At the HSE06 on r²SCAN geometries level, an O vacancy (charge +1; the missing O was bonded to 1 In, 2 Ga and 1 Zn; nearest metals Ga at 1.7 Å, Zn at 2.0 Å, Ga at 2.3 Å, In at 2.4 Å and Ga at 3.5 Å) in amorphous In-Ga-Zn oxide (In:Ga:Zn = 1:4:1) (remark: not checked against measurements; a learned potential made the glass; this form is never the stable one in HSE06) shows a standard deviation of the full EPR spectrum due to In, Ga and H hyperfine splittings of 70.8 mT, a standard deviation of the full EPR spectrum due to In, Ga and H hyperfine splittings excluding the largest-contributing nucleus of 4.5 mT and a participation ratio (PR) of the spin density as a fraction of a roughly 170-atom cell of 0.034. At the r2SCAN level, an O vacancy holding one H (charge 0; as H on metal; the missing O was bonded to 3 Ga; nearest metals Ga at 1.8 Å, Ga at 1.9 Å, Ga at 2.8 Å, Ga at 2.9 Å and Zn at 3.4 Å) in a-GaZnO (Ga:Zn = 5:1) (remark: not checked against measurements; a learned potential made the glass; the structure isn't a minimum in HSE06; this form is never the stable one in HSE06) shows a standard deviation of the full EPR spectrum due to In, Ga and H hyperfine splittings of 75.3 mT, a standard deviation of the full EPR spectrum due to In, Ga and H hyperfine splittings excluding the largest-contributing nucleus of 14.9 mT and a participation ratio (PR) of the spin density as a fraction of a roughly 170-atom cell of 0.043. According to HSE06 on r²SCAN geometries, an O vacancy (charge +1; the missing O was bonded to 2 In and 1 Ga; nearest metals Ga at 1.9 Å, In at 2.0 Å, In at 2.7 Å, In at 3.3 Å and In at 3.5 Å) in a-InGaO (In:Ga = 2:1) (remark: not checked against measurements; a learned potential made the glass; it may ionize in a larger cell; this form is never the stable one in HSE06) has a standard deviation of the full EPR spectrum due to In, Ga and H hyperfine splittings of 121.7 mT, a standard deviation of the full EPR spectrum due to In, Ga and H hyperfine splittings excluding the largest-contributing nucleus of 49.5 mT and a participation ratio (PR) of the spin density as a fraction of a roughly 180-atom cell of 0.045. According to r2SCAN, an O vacancy (charge +1; the missing O was bonded to 2 In and 1 Ga; nearest metals In at 1.8 Å, Ga at 2.0 Å, Zn at 3.0 Å, In at 3.1 Å and Ga at 3.4 Å) in low-density non-crystalline InGaZnO$_{4}$ (mass density 4.75 g/cm³) (remark: not checked against measurements; a learned potential made the glass; this form is never the stable one in HSE06) has a standard deviation of the full EPR spectrum due to In, Ga and H hyperfine splittings of 190.1 mT, a standard deviation of the full EPR spectrum due to In, Ga and H hyperfine splittings excluding the largest-contributing nucleus of 29.7 mT and a participation ratio (PR) of the spin density as a fraction of a roughly 170-atom cell of 0.049.